Calculations on *RuO2 → *RuO + *O on Ru(0001) predosed with oxygen to 3.9 atoms nm⁻² (1.02 nm² cell) with rev-vdW-DF2 (remark: this method puts whole depositions too far uphill; the layer rearranges into a higher form than its reference, and a lower one may exist) yield a reaction energy (each species adsorbed separately) of 0.19 eV.
Calculations on CHOH(ads) → CH(ads) + OH(ads) on Al3Ti(110) with Al termination with optB88-vdW//rev-vdW-DF2 (remark: not checked against measurements) yield a reaction energy (each species adsorbed separately) of -1.93 eV.
Calculations on the reaction H* + H* → H2(g) (recombinative desorption) at neighbouring atoms of two dimers in one row (Si-H and Si-H) on Si(001)-(2×1):H at an in-plane strain of +1.5% (2.44 nm² cell) with ωB97M-V//r2SCAN+rVV10 (remark: not checked against measurements) yield a reaction energy (to the separated products) of 2.69 eV, a reaction energy (to the adsorbed products, before desorption) of 2.63 eV and a desorption energy of the gaseous product of 0.06 eV.
With rev-vdW-DF2, we obtain for the reaction AlCpCl2* → AlCl2* + (Cp)* on Al-terminated γ-TiAl(110) (remark: this method puts whole depositions too far uphill) a reaction energy (each species adsorbed separately) of 0.18 eV.